P-site vacancy close to the Al2O3/InP(001) interface (In-terminated substrate), 2.0 Å deep in InP, measured from interface 1 (upper cation-terminated (001) face of InP against Al2O3), 4 In neighbours; hybrid DFT (HSE06) (remark: one site in one model; a metastable level; this method missed its lab check); vertical level above valence band of InP (charge +3 to +2) 1.23 eV; relaxation energy after the vertical transition (charge +3 to +2) 0.65 eV; vertical level above valence band of InP (charge +2 to +3) -0.09 eV; relaxation energy after the vertical transition (charge +2 to +3) 0.67 eV; mass-weighted displacement ΔQ between the charge states (+3/+2) 8.7 amu^½ Å